First-principles data

According to r2SCAN+rVV10, the platinum vanadium selenide Pt2VSe3 (space group P21/m) has a dNN(Pt–Se) of 2.43 Å and a dNN(V–Se) of 2.44 Å.
According to DFT-r2SCAN, PdAg6 intermetallic (space group R-3m) has a minimum Ag–Ag interatomic distance of 2.78 Å and a dNN(Pd–Ag) of 2.79 Å.
According to DFT-r2SCAN, the europium gadolinium vanadium oxide EuGdV2O8 (space group I-4m2) has a dNN(V–O) of 1.71 Å, a dNN(Eu–O) of 2.35 Å and a dNN(Gd–O) of 2.35 Å.
At the DFT-r2SCAN level, CrVO4-type aluminum phosphate shows a dNN(P–O) of 1.51 Å and a dNN(Al–O) of 1.81 Å.